HSE06 predicts that W2BaTl2O8 (R-3m) has a theoretical least direct gap of 5.24 eV.

r2SCAN gives MgAgAs-type SnAuSc a formation energy of -0.85 eV per atom.

r2SCAN gives ScBi2Li3S6 (P-3m1) a net magnetic moment of 0.00 μB per atom.

r2SCAN+rVV10 predicts that SnPbS3 (Pnma) has a density of 5.96 g/cm³, an energy above competing phases of -17 meV/atom and a cohesive energy of 3.76 eV/atom. As measured, it has a density of 6.01 g/cm³ (orthorhombic, calculated from X-ray cell).